DFT results

We ran DFT-HSE06 on a gold substitutional on molybdenum in molybdenite (MoS2) [P6_3/mmc, hexagonal] and found that its distance from the Au atom to its nearest neighbour, S (charge 0) is 2.34 Å, its displacement of the Au atom from the lattice site (charge 0) is 0.52 Å, its distance from the Au atom to its nearest neighbour, S (charge -1) is 2.34 Å, its displacement of the Au atom from the lattice site (charge -1) is 0.55 Å, its distance from the Au atom to its nearest neighbour, S (charge -2) is 2.33 Å and its displacement of the Au atom from the lattice site (charge -2) is 0.56 Å.